Computed values

Task: estimate the rev-vdW-DF2 result for 1T-tantalum(IV) selenide (remark: without LO-TO splitting).
Answer: highest-frequency Γ mode without LO–TO splitting 262 cm⁻¹

Q: What does PBE+D3 give for a sheet of GeC (+1.6% uniaxial strain along a shortest lattice vector) (remark: without LO-TO splitting)?
A: The highest-frequency Γ mode without LO–TO splitting is 810 cm⁻¹.